Formula; Symmetry; System; Theory; Result
GaAl₂LuO₆; R3, #146; lattice fixed to that of ScAl₂GaO₆; r2SCAN; "mean distance to the nearest neighbour 1.893 Å; mean distance from the Lu site to its 6 nearest neighbours 2.212 Å"
1T-NbSe₂; -; lattice fixed to that of CrSe₂; rVV10; "mean distance to the nearest neighbour 2.619 Å; mean distance from the Nb site to its 6 nearest neighbours 2.619 Å"
InS; I4/mcm, #140; -2.25% [110] uniaxial strain, lateral dimensions fixed; LDA; "mean distance to the nearest neighbour 2.650 Å; shortest distance from S to its first shell of neighbours 2.471 Å; longest distance from S to its first shell of neighbours 2.475 Å"
AgSbF₂Br₂; P4mm, #99; +1% equibiaxial strain in (001), other strain components zero; PBE+D3(BJ); "mean distance to the nearest neighbour 2.490 Å; shortest distance from Sb to its first shell of neighbours 2.169 Å; longest distance from Sb to its first shell of neighbours 2.169 Å"
YPO₄; I4₁/amd, #141; lattice fixed to that of ScPO₄; PBEsol; "mean distance to the nearest neighbour 1.624 Å; mean distance from the Y site to its 8 nearest neighbours 2.227 Å"
ReMoC₂Te₂; P2/m, #10; lattice fixed to that of MoReC₂Se₂; LDA; "mean distance to the nearest neighbour 2.148 Å; mean distance from the Te site to its 4 nearest neighbours 2.556 Å"
YS; Fm3̄m, #225; lattice fixed to that of ScS; PBE; "mean distance to the nearest neighbour 2.611 Å; mean distance from the Y site to its 6 nearest neighbours 2.611 Å"
SnI₂; -; isolated sheet, lattice fixed to that of GeI₂; PBE; "mean distance to the nearest neighbour 3.182 Å; height between the outermost atoms 3.984 Å; mean distance from the Sn site to its 6 nearest neighbours 3.182 Å"
ordered Hf₀.₂₅Ti₀.₇₅Si; Pmmm, #47; +4.5% equibiaxial strain in (001), other strain components zero; r2SCAN; "mean distance to the nearest neighbour 2.702 Å; shortest distance from Hf to its first shell of neighbours 2.763 Å; longest distance from Hf to its first shell of neighbours 2.966 Å"
NiCuRu₂; Pmmm, #47; +3% equibiaxial strain in (001), other strain components zero; PBEsol; "mean distance to the nearest neighbour 2.540 Å; shortest distance from Cu to its first shell of neighbours 2.555 Å; longest distance from Cu to its first shell of neighbours 2.667 Å"
MoReTi₂S₈; P3m1, #156; strained +6.75% in shear between [112̄0] and [11̄00]; PBE+D3(BJ); "mean distance to the nearest neighbour 2.387 Å; shortest distance from Mo to its first shell of neighbours 2.389 Å; longest distance from Mo to its first shell of neighbours 2.451 Å"
PbSi₄C₇; P6̄, #174; lattice fixed to that of GeSi₄C₇; PBE+D3(BJ); "mean distance to the nearest neighbour 1.662 Å; mean distance from the Pb site to its 3 nearest neighbours 2.122 Å"
ordered Ga₀.₅Al₀.₅P; R3m, #160; lattice fixed to that of GaAlAs₂; PBE; "mean distance to the nearest neighbour 2.482 Å; mean distance from the P site to its 4 nearest neighbours 2.486 Å"
HgGeTe₂; -; isolated sheet, strained -1.2% along both in-plane axes; PBEsol; "mean distance to the nearest neighbour 2.691 Å; height between the outermost atoms 5.061 Å; shortest distance from Ge to its first shell of neighbours 2.621 Å; longest distance from Ge to its first shell of neighbours 2.804 Å"
NiIrV₂Si₂; R3m, #160; lattice fixed to that of V₂CoNiSi₂; PBEsol; "mean distance to the nearest neighbour 2.283 Å; mean distance from the Ir site to its 8 nearest neighbours 2.378 Å"
Bi₃Sr₂K₅; I4/mmm, #139; lattice fixed to that of K₅Sr₂Sb₃; PBE; "mean distance to the nearest neighbour 3.561 Å; mean distance from the Bi site to its first shell of neighbours 3.657 Å"
ordered Ti₀.₅Hf₀.₅O₂; Cmmm, #65; lattice fixed to that of SnHfO₄; PBEsol; "mean distance to the nearest neighbour 2.042 Å; mean distance from the Ti site to its 6 nearest neighbours 2.035 Å"
layered hexagonal AlN; -; +2.4% [0001] uniaxial strain, lateral dimensions fixed; PBE; "mean distance to the nearest neighbour 1.912 Å; shortest distance from N to its first shell of neighbours 1.912 Å; longest distance from N to its first shell of neighbours 2.144 Å"
Bi₂Nb₂BaO₁₁; R3̄m, #166; lattice fixed to that of BaNb₂V₂O₁₁; PBE; "mean distance to the nearest neighbour 1.993 Å; mean distance from the Bi site to its 4 nearest neighbours 1.965 Å"
BiCl3; Pm-3m; +2% biaxial strain in the (001) plane, other dimensions held; PBEsol; "mean distance to the nearest neighbour 2.712 Å; shortest distance from Cl to its first shell of neighbours 2.686 Å; longest distance from Cl to its first shell of neighbours 2.739 Å"
LaLuGeI2; -; sheet; PBEsol; "mean distance to the nearest neighbour 3.009 Å; height between the outermost atoms 7.153 Å; lattice constant a 4.260 Å; mean distance from the Lu site to its 6 nearest neighbours 2.976 Å"
PbZrBa₂O₆; P4/mmm, #123; lattice fixed to that of Ba₂ZrTiO₆; PBE; "mean distance to the nearest neighbour 2.221 Å; mean distance from the Pb site to its 6 nearest neighbours 2.079 Å"
ordered ReSe₁.₅Te₀.₅; P3m1, #156; -; PBE+D3(BJ); "mean distance to the nearest neighbour 2.549 Å; lattice constant a 3.327 Å; mean distance from the Re site to its 6 nearest neighbours 2.572 Å"
ordered ZrSe₀.₅Te₁.₅; P3m1, #156; lattice fixed to that of Mo₂SeTe₃; rev-vdW-DF2; "mean distance to the nearest neighbour 2.799 Å; mean distance from the Zr site to its 6 nearest neighbours 2.823 Å"